Calculated properties

Formula; System; Method; Remark; Result
α-cristobalite SiO2(101) with a single-silanol density of 4.9 nm⁻²; "band of the rock of CH3 bonded to Si (mixed with the antisymmetric Si-C stretch of CH3 bonded to Si; motion of the slab's own bonds; the 3rd highest in wavenumber of 3 such; 2 modes per cell) at the reacting site before the step O-SiMe3* + SiH(NMe2)3 → O-SiH(NMe2)2* + SiMe3(NMe2) (earlier: SiMe3(NMe2) binds at O-H and loses NMe2 as HNMe2), 1.6 nm² surface cell"; GGA-PBEsol; "not checked against measurements; less sure, as it couples to atoms that were held"; infrared intensity (per cell, field normal to the surface) 0.1 km/mol
Al(CH3)2Cl + CH3C(O)OH → Al(CH3C(O)O)(CH3)Cl + CH4 (protonolysis, gas phase); -; transition-state theory with Eckart tunneling on CCSD(T)//ωB97X-D3(BJ); "the same calculation in ωB97M-V missed its lab check on rates; in ωB97M-V at 300 °C it's limited by collisions, so only an upper bound; overstated, as the saddle lies below the reactants"; "log10 of the rate constant in cm³ molecule⁻¹ s⁻¹ (100 °C, high-pressure limit) -9.4; log10 of the rate constant in cm³ molecule⁻¹ s⁻¹ (200 °C, high-pressure limit) -9.4; log10 of the rate constant in cm³ molecule⁻¹ s⁻¹ (300 °C, high-pressure limit) -9.4; log10 of the rate constant in cm³ molecule⁻¹ s⁻¹ (400 °C, high-pressure limit) -9.8"
RP-phase Sr5Ti4O13 co-doped with 1 La and 1 Na at the Sr site per 2 f.u.; lowest-energy configuration found, zero stress, space group P1; r²SCAN+rVV10; not checked against measurements; "mean bond length of Ti 1.943 Å; shortest bond of Ti 1.833 Å; effective coordination number of Ti 5.8; largest displacement of Ti from its ideal site 0.21 Å; largest displacement of O from its ideal site 0.30 Å"
interstitial H in amorphous In-Si-Zn oxide (In:Si:Zn = 3:1:2); mean over samples, Fermi level at the conduction band minimum, against ½H2; DD-PBE0; "a learned potential made the glass; the activation energy is too high, to judge by measurements on In-Ga-Zn oxides"; lowest formation energy plus long-range migration barrier (charge +1) 0.66 eV
HfO2(-111) (monoclinic, hydroxylated, 2.3 terminal OH nm⁻² + 2.3 bridging OH nm⁻²); "Cl atom (in Cl4W; bonded to W, and to Hf of the surface; Cl-W 2.44 Å, Cl-surface Hf 2.73 Å; one of 2 alike) of the adsorbed product of the step O-H* + WCl5 → O-WCl4* + HCl, adsorbate coverage of 0.76 per nm²"; HSE06 ΔSCF on r²SCAN+rVV10 geometries; "not checked against measurements; the product may have lower forms"; core-level Cl 2p3/2 binding-energy shift (relative to Cl bonded to H in gaseous HCl) -3.38 eV
clean Si(100)-p(2×2) buckled-dimer surface after addition of 1.7 HF per nm²; recoil ejection of SiF from the surface, single trajectory, recoil energy 8.453 eV, whole SiF group kicked along the outward surface normal, 3 Si–Si bonds to the surface, group's Si atom 1.50 Å below the topmost atom, 1.18 nm² cell, 0 K; r²SCAN molecular dynamics; -; "rise of the SiF (at 101.8 fs) 3.53 Å; rise of the SiF (at 127.3 fs) 4.01 Å; rise of the SiF (at 157.3 fs) 4.51 Å"
CCCC(CF2)O adsorbed on θ-CuAl2(101) (Al/Cu-terminated); -; r²SCAN+rVV10//rev-vdW-DF2; "the same calculation in rev-vdW-DF2 missed its lab check; the surface itself rearranges"; formation energy (against CH4(g), H2O(g), HF(g) and H2(g)) 10.07 eV
antipolar orthorhombic (Pbca) HfO2 co-doped with 6.25 cat.% Si and 6.25 cat.% Sn; fully relaxed, single Hf28Si2Sn2O64 SQS; r²SCAN+rVV10; not checked against measurements; calculated band gap (counting any defect levels) 4.29 eV